Calculated properties

Formula & Space group & System & Functional & Surface energy γ [J/m^2] & measured \\
\hline
Ba2PdP3 & P21/c & (010) surface, ending in P over PdP2 & r2SCAN+rVV10 & 0.9 & - \\
BaPtAs2 & Cmcm & (010) surface, ending in As over Ba & r2SCAN meta-GGA & 0.7 & - \\
monoclinic AgZnNiF$_{6}$ & C2/c, no. 15 & (0 1 1)-oriented surface, terminated by F over 2 F & r2SCAN+U & 0.5 & - \\
Ti3VC3 & Cmcm & (001) surface, ending in Ti3VC3 over Ti3VC3 & r2SCAN meta-GGA & 1.8 & - \\
beta-strontium hafnium sulfide & - & (0 0 1)-oriented surface, terminated by 2 S over S & r2SCAN meta-GGA & 0.7 & - \\
hexagonal Y$_{3}$MnGaS$_{7}$ & P6$_{3}$, no. 173 & (11-20)-oriented surface, terminated by Y over YS$_{2}$ & r2SCAN meta-GGA & 0.8 & - \\
monoclinic BaIr$_{2}$Si$_{9}$ & C2/c, no. 15 & (0 1 0)-oriented surface, terminated by half a plane of Si over Ba & r2SCAN meta-GGA & 1.3 & - \\
cubic tantalum (Ta) & Im-3m, no. 229 & (1 1 0)-oriented surface, terminated by Ta over Ta & r2SCAN meta-GGA & 2.6 & Ta (bcc, Im-3m): mean surface energy 2.8 J/m² \\
cubic Sr$_{6}$Mg$_{2}$N & Fm-3m, no. 225 & (1 1 0)-oriented surface, terminated by 2 Sr over Sr$_{2}$Mg$_{2}$N & r2SCAN meta-GGA & 0.6 & - \\
cubic strontium titanate & Pm-3m, no. 221 & (1 1 0)-oriented surface, terminated by half a plane of O over SrTiO & r2SCAN meta-GGA & 1.3 & - \\
cubic MgSc$_{2}$O$_{4}$ & Fd-3m, no. 227 & (1 0 0)-oriented surface, terminated by half a plane of Mg over Sc$_{2}$O$_{4}$ & r2SCAN meta-GGA & 1.4 & - \\
orthorhombic HfFe$_{2}$Si$_{2}$ & Pbcm, no. 57 & (0 1 0)-oriented surface, terminated by Fe over Si & r2SCAN meta-GGA & 2.2 & - \\
Nb12WO33 & C2 & (001) surface, ending in half a plane of O over O and Nb & r2SCAN meta-GGA & 1.3 & - \\
Fe2AlB2 & Cmmm & (010) surface, ending in half a plane of Al over Fe & r2SCAN meta-GGA & 2.4 & - \\
tetragonal GaRuSbO$_{6}$ & P4$_{2}$nm, no. 102 & (1 0 0)-oriented surface, terminated by 3 O over GaRuSb & r2SCAN meta-GGA & 1.5 & - \\
orthorhombic WPt$_{2}$ & Immm, no. 71 & (0 1 1)-oriented surface, terminated by Pt over W & r2SCAN meta-GGA & 2.9 & - \\
wurtz-stannite Ag$_{2}$CdGeS$_{4}$ & - & (0 1 0)-oriented surface, terminated by Ag$_{2}$S$_{2}$ over GeS & r2SCAN meta-GGA & 0.2 & - \\
B2 PdAl & Pm-3m & (100) surface, ending in half a plane of Al over Pd & r2SCAN meta-GGA & 1.9 & - \\
monoclinic Li$_{4}$P$_{2}$O$_{8}$·4H$_{2}$O & P2$_{1}$/c, no. 14 & (0 0 1)-oriented surface, terminated by H (out of OH) over O (out of OH), O, H, H, H, O, PO, LiO, O, 2 Li, O, LiO, PO, O, H, H, H, O, OH, OH and O & r2SCAN meta-GGA & 0.6 & - \\
hexagonal NdCuSi & P6$_{3}$/mmc, no. 194 & (10-10)-oriented surface, terminated by half a plane of Nd over CuSi & r2SCAN meta-GGA & 1.7 & - \\
Hf3TiN4 & Pm-3m & (110) surface, ending in half a plane of Hf2N2 over HfTiN2 & r2SCAN meta-GGA & 2.2 & - \\
double perovskite La$_{2}$CoIrO$_{6}$ & - & (0 1 0)-oriented surface, terminated by half a plane of O over half a plane of O and La & r2SCAN meta-GGA & 1.4 & - \\
beta-calcium metaphosphate & - & (0 1 1)-oriented surface, terminated by O over O (out of CaO), Ca, Ca (out of CaO), PO$_{3}$, 2 O, P and 3 O & r2SCAN meta-GGA & 0.8 & - \\
orthorhombic YAgHfS$_{4}$ & Imma, no. 74 & (0 1 1)-oriented surface, terminated by half a plane of Y over Ag & r2SCAN meta-GGA & 0.7 & - \\
orthorhombic CaPdIn$_{4}$ & Cmcm, no. 63 & (0 1 0)-oriented surface, terminated by half a plane of In over In & r2SCAN meta-GGA & 0.8 & - \\
SrYAgSe3 & Cmcm & (010) surface, ending in Sr over 2 Se & r2SCAN+rVV10 & 0.8 & - \\
SmOs2 & P63/mmc & (10-10) surface, ending in Sm2Os over 2 Os & r2SCAN meta-GGA & 2.0 & - \\
orthorhombic ferrous sulfate (FeSO$_{4}$) & Pnma, no. 62 & (1 0 0)-oriented surface, terminated by O over S and 3 O & r2SCAN+U & 0.7 & - \\
MnSc2S4 & Fd-3m & (110) surface, ending in half a plane of S over half a plane of Sc, half a plane of S and MnScS2 & r2SCAN meta-GGA & 1.0 & - \\
orthorhombic LiLa$_{2}$HO$_{3}$ & Immm, no. 71 & (0 0 1)-oriented surface, terminated by O over La & r2SCAN meta-GGA & 1.1 & - \\
orthorhombic Ba$_{3}$GaS$_{4}$Br & Pnma, no. 62 & (1 0 0)-oriented surface, terminated by Br over S & r2SCAN+rVV10 & 0.8 & - \\
Mn2CrO5 & P-1 & (-322) surface, ending in Mn2CrO5 over Mn2CrO5 & r2SCAN meta-GGA & 1.7 & - \\